| Formula | Space group | Case | Theory | Remark | Result |
|---|---|---|---|---|---|
| Hf2Zn | I4/mmm | r2SCAN structure | r2SCAN+SOC + Boltzmann transport with a constant mean free path | not checked against measurements | Δρ⊥/ρ0 (orbital, averaged over three axes, Bλ = 100 T·nm) 0.68 %; Δρ⊥/ρ0 (orbital, averaged over three axes, Bλ = 1000 T·nm) 31 %; orbital LMR at B × MFP = 100 T nm (mean of three axes) 0.37 %; orbital LMR at B × MFP = 1000 T nm (mean of three axes) 17 % |
| diamond cubic Si | Fd-3m | Zn on Si's site next to interstitial Fe, charge 0, spin 2, about Cs symmetry, nucleus: Si with 3 Si at 2.34 to 2.35 Å, 1 Zn at 2.43 Å and 1 Fe at 2.74 Å, 2.74 Å from the atom with the most spin | r2SCAN on HSE06 geometries | the isotropic part lacks core polarization | isotropic HFCC of ²⁹Si -16.4 MHz; ²⁹Si dipolar hyperfine coupling T (A∥ = a_iso + 2T) -1.93 MHz |
| H loss from SiH₃Cl* to form SiH₂Cl* and H* on the Si-terminated (112) facet of tetragonal-phase MoSi₂ already carrying 16.9 Si adatoms per nm² | - | supercell area of 1.24 nm² | rev-vdW-DF2 | not checked against measurements; the surface itself rearranges; the layer rearranges into a lower form than its reference; the layer has a lower arrangement that the search missed | energy change of the surface reaction, each species adsorbed on its own -1.29 eV |
| wurtzite GaN | P63mc | Ga on N's site, charge +1, spin 3/2, about C3v symmetry, nucleus: Ga with 4 N at 1.96 to 1.97 Å, 3.27 Å from the atom with the most spin | DD-PBE0 on HSE06 geometries | the isotropic part lacks core polarization | ⁶⁹Ga isotropic hyperfine coupling -10.8 MHz; dipolar hyperfine coupling T(⁶⁹Ga) (A∥ = A_iso + 2T) 0.16 MHz |
| amorphous In-Ga oxide (In:Ga = 1:5) | - | O atom (bonded to 1 In and 2 Ga; 3.09 Å from the defect) at an O vacancy holding one H (charge +1; as H on metal; the missing O was bonded to 3 Ga; nearest metals Ga at 2.0 Å, Ga at 2.2 Å, Ga at 2.7 Å, Ga at 3.0 Å and Ga at 3.3 Å) | HSE06 on r2SCAN geometries | such values missed their lab check; a learned potential made the glass; includes a lasting rearrangement of the glass | ¹⁷O NMR quadrupolar coupling parameter C_Q 4.02 MHz |
| polar orthorhombic (Pca21) ZrO2 with Sc on 9.38% of the cation sites and V on 9.38% of the cation sites | - | stress-free, one quasi-random Zr26Sc3V3O64 cell, single domain, axis 1 the long one and 3 along the polarization as counted from fluorite | HSE06 | not checked against measurements; functionals disagree widely | piezoelectric charge coefficient (d33) -0.8 pm/V; d33,f of a substrate-clamped film along the c axis -1.78 pm/V |
| interstitial O near the interface of SiO2 on Si3N4 | - | 0.5 Å into the amorphous Si3N4 from interface 1, bonded to 2 Si at charge +1, bonded to 2 Si at charge -2 | HISS | one site in one model; the glass itself may hold the carrier; the same calculation in HSE06 missed its lab check | E(+1/0) − EV, with EV of amorphous Si₃N₄ 0.67 eV |
| Al substituting for Hf in amorphous HfO₂ sandwiched between Pt(111) electrodes | - | 6-fold O-coordinated site in a-HfO₂, 3.1 Å from the electrode's outermost plane at interface 1, 9.9×10¹³ cm⁻² | LAK | one site in one model; run without spin; not checked against measurements | ΔHf at the electrode Fermi level vs. fcc Al and hcp Hf 2.09 eV |
| cyclo[C(CH₂CH₃)(SiCl₃)CHCHCHCH]* → cyclo[C(CH₂CH₃)(SiCl₂)CHCHCHCH]* + Cl* on CsCl-type RuSi(110) with mixed Ru/Si termination | - | - | harmonic transition-state theory on optB88-vdW//rev-vdW-DF2 | the same calculation in rev-vdW-DF2 missed its lab check on barriers | log10 of the forward rate constant in s⁻¹ at 200 °C 4.4; log10 of the forward rate constant in s⁻¹ at 300 °C 5.7; log10 of the forward rate constant in s⁻¹ at 400 °C 6.6; log10 kb (s⁻¹ per site, unit coverages) at 300 °C -3.0; log10 of the reactive sticking coefficient at 300 °C -5.9 |
| first transition state (TS1) of aqueous Si–N bond cleavage by H2O, assisted by H₃PO₄, in the Si(NH₂)₃-NHSi(NH₂)₃ cluster model of silicon nitride | - | 3 further explicit waters, etchant at 1 mol/L, associative path; at this point: Si-O forms | B3LYP-D4/C-PCM | - | r(Si–N_leaving) 1.722 angstrom; magnitude of the imaginary wavenumber 122 cm⁻¹; interatomic distance r(Si-O) for the developing bond 2.336 angstrom; angle between the incoming and leaving groups at the reaction center 84 deg |
| the reaction C2H5* → C2H4* + H* on Si-terminated tetragonal WSi2(112) | - | - | RPBE//rev-vdW-DF2 | - | reaction barrier measured from the adsorbed reactant 1.94 eV |
| gas-phase dissociative ionization e⁻ + As(OMe) → As + OCH3⁺ (rearranged) + 2 e⁻ | - | - | CCSD(T)//ωB97X-D3(BJ) | not checked against measurements | thermochemical threshold at 0 K 9.79 eV |
| amorphous multicomponent oxide with In, Ga and Zn cations in a mole ratio of 3:1:1 | - | O atom (bonded to 2 In and 2 Zn at 1.90 to 2.38 Å), no defects, quench #1 | HSE06 on r2SCAN geometries | such values missed their lab check; a learned potential made the glass | ¹⁷O NMR quadrupolar coupling parameter C_Q 2.45 MHz |
| the reaction CHCHC* → CCHC* + H* on Rh(111) | - | - | harmonic transition-state theory on r2SCAN+rVV10//rev-vdW-DF2 | the same calculation in rev-vdW-DF2 missed its lab check on barriers; the slab's lower magnetic state isn't used | log10 of the forward rate constant in s⁻¹ at 200 °C 6.4; log10 of the forward rate constant in s⁻¹ at 300 °C 7.6; log10 of the forward rate constant in s⁻¹ at 400 °C 8.4; log10 kb (s⁻¹ per site, unit coverages) at 300 °C 8.2 |
| polar o-phase (Pca21) ZrO₂ (001) film with 6 layers of metal ions and vacuum on both sides | - | polar axis along c, 1×2 cell, F⁻ adsorption on the positive face and F-for-O substitution on the negative face, 1 of each per 53 Å² cell | HSE06 on r2SCAN+rVV10 geometries | this method missed its lab check; the k-mesh can miss a band edge | ionisation energy I from bulk Ev at the surface with positive bound charge 9.04 eV; ionisation energy from the bulk band edge (polarisation's negative face) 8.52 eV |
| α-quartz SiO₂ | - | Pd(Si) defect, μ_tot(q = -1) = 1 μB, μ_tot(q = -2) = 0 μB, q = -2 in a metastable atomic configuration | HISS | a lower state was found; this method missed its lab check | charge-state transition level (-/2-) referenced to the VBM 5.73 eV; charge-state transition level (-/2-) under the CBM 3.25 eV |
| electron-impact polar dissociation of Rh(NH₃) gas to Rh⁻ + NH₃⁺ | - | - | PBE0-D3(BJ)//ωB97X-D3(BJ) | not checked against measurements; an atom's spin-orbit lowering may be too small | thermochemical threshold at 0 K 9.87 eV |
| dissociative ionization of gas-phase RhF₂Cl by electron impact to give RhFCl⁺ + F + 2e⁻ | - | - | CCSD(T)//ωB97X-D3(BJ) | not checked against measurements; a ground state's spin is unsure | thermochemical threshold at 0 K 13.45 eV |
| isolated slab with 2 metal-atom layers built from bulk P42/nmc Hf₀.₅Zr₀.₅O₂ in the (001) orientation | - | indexing cell 3.6 × 3.6 × 5.2 Å, alternate-plane Hf/Zr order, substitution per face: 2 × (2 F for one O) per 26 Å² | HSE06 on r2SCAN+rVV10 geometries | not checked against measurements; the film left that phase as it relaxed, and what it became depends on the search; the bare film was held to its symmetry | substitution energy per O replaced with 2 F, relative to the clean slab, with HF as reactant and H₂O as by-product (negative if exothermic) -2.030 eV |
| InGaZnO₄ (amorphous) | - | O atom (bonded to 2 In and 1 Ga; 2.77 Å from the defect) at an O vacancy (charge +2; the missing O was bonded to 2 In and 1 Ga; nearest metals In at 2.3 Å, In at 2.5 Å, Ga at 3.0 Å, In at 3.2 Å and Ga at 3.4 Å) | HSE06 on r2SCAN geometries | such values missed their lab check; a learned potential made the glass | ¹⁷O NMR quadrupolar coupling parameter C_Q 5.46 MHz |
| isolated neutral Co–Ag diatomic system | - | lowest-energy electronic state found | scalar-relativistic r2SCAN | - | energy of the next electron configuration found above the lowest at 1.6 Å separation 0.03 eV; energy of the next electron configuration found above the lowest at 1.8 Å separation 0.08 eV; energy of the next electron configuration found above the lowest at 2 Å separation 0.04 eV |
| the gas-phase dissociative electron attachment e⁻ + Cu(hfac)(vtms) → Cu(vtms)⁻ (as loosely held pieces) + hfac | - | hfac: hexafluoroacetylacetonato, vtms: vinyltrimethylsilane | ωB97M-V//ωB97X-D3(BJ) | not checked against measurements | thermochemical threshold at 0 K 4.18 eV |
| amorphous HfO₂ with 6.7 OH/nm² | - | reaction O-H* + Ru(EtCp)2 → O-Ru(EtCp)* + EtCpH (Ru(EtCp)2 = bis(ethylcyclopentadienyl)ruthenium) at a full inhibitor layer of butanethiol (bound by BuSH + OH* → C4H9S* + H2O; 3.3 per nm²), supercell area 1.19 nm², p_gas = 10 Pa | transition-state theory on rev-vdW-DF2//r2SCAN+rVV10 | not checked against measurements; from a constrained structure, not a true saddle; one patch of a glass that a learned potential made; with estimated vibrations | Arrhenius activation energy of the reaction from the adsorbed state at 250 °C 1.67 eV; common logarithm of the forward reaction rate coefficient (per second, from the adsorbed state) at 250 °C -3.6; log10 of the backward rate constant (s⁻¹) at 250 °C 9.7; log10 of the reaction probability per surface collision at 250 °C -16.2 |
| dissociative electron ionisation of an isolated CoI₃ molecule giving neutral CoI₂, I⁺ and 2 outgoing electrons | - | - | CCSD(T)//ωB97X-D3(BJ) | not checked against measurements; a large triples correction; includes a large, rough spin-orbit shift | thermochemical threshold at 0 K 11.18 eV |
| gaseous GeMe3(NHMe) | - | - | PBE0-D3(BJ) | - | shortest Ge–C bond distance between the central atom and a ligand 1.944 angstrom; max. Ge-C bond length (central atom to ligand) 1.956 angstrom; interatomic distance between the central germanium atom and the nitrogen atom of the ligand 1.847 angstrom; q(Ge) of the central atom, IAO 1.12 e; Q_Bader of the central Ge 1.76 e |
| amorphous multicomponent oxide with In, Ga and Zn cations in a mole ratio of 2:2:1 | - | O atom (bonded to 1 In, 1 Ga and 2 Zn; 3.15 Å from the defect) at interstitial H (charge +1; as a hydroxyl; nearest metals Ga at 2.3 Å, Zn at 2.5 Å, Zn at 2.9 Å, In at 3.0 Å and In at 3.1 Å) | HSE06 on r2SCAN geometries | such values missed their lab check; a learned potential made the glass | ¹⁷O NMR quadrupolar coupling parameter C_Q 1.27 MHz |
| reaction RuH(CO)₃(g) + e⁻ → Ru(CO)₃(g) + H⁻(g) | - | - | r2SCAN-D4//ωB97X-D3(BJ) | not checked against measurements | thermochemical threshold at 0 K 1.90 eV |
| C at the symmetric Σ17 [001] tilt grain boundary with (530) boundary plane in bcc Mo | - | one impurity atom per 0.87 nm² | r2SCAN | only its sign was checked against measurements | Rice-Wang strengthening energy per solute atom (positive = strengthening, negative = embrittling), solute in its most stable site on either fracture surface -0.31 eV; change in work of separation per unit area (solute at its most stable site on either fracture surface) -0.06 J m⁻² |
| gaseous MoCp(CO)⁺ | - | triplet, cation of: carbonyl(cyclopentadienyl)molybdenum | ωB97M-V//ωB97X-D3(BJ) | the singlet is spin-contaminated, so the true gap is probably about twice this | triplet-to-singlet electronic energy change 0.20 eV |
| gaseous Ni(OAc)2 | - | - | ωB97M(2)//PBE0-D3(BJ) | a ground state's spin is unsure | broken-symmetry (BS) singlet energy referenced to the triplet -27.5 kJ/mol |
| decomposition of adsorbed MoN(CO)₂ to adsorbed MoN(CO) and CO over the Mo/N-terminated (001) surface of β-Mo₂N | - | - | rev-vdW-DF2 | the barrier may be far too high, as the path may not begin at the reactant's lowest pose; the saddle is mainly another motion than the bond's breaking | Mo-C bond length in the transition state (breaking bond) 2.55 angstrom; rigid-slab imaginary frequency at the first-order saddle point, given as a positive number 47 cm⁻¹; q_Bader(ads) at the TS -2.39 e; ZPE correction to Ea,fwd -0.04 eV |
| C54 TiSi₂ (011) twin boundary with B substituting for Si | - | 0.88 solutes/nm², a < b < c setting | r2SCAN | not checked against measurements | ΔE_seg, most stable site, referenced to the like site in bulk TiSi₂ (negative for binding) -0.58 eV |